DFT-HSE06 predicts that BaAg2SnS2Se2 [C2] has a d_min(Ag–first shell) of 2.469 Å and a longest Ag–X distance (X = first-shell neighbor) of 3.189 Å.

DFT-r2SCAN predicts that Sr3Ca3Pt3Ag2Au [C2] has a d_min(Ag–first shell) of 2.791 Å and a longest Ag–X distance (X = first-shell neighbor) of 3.323 Å.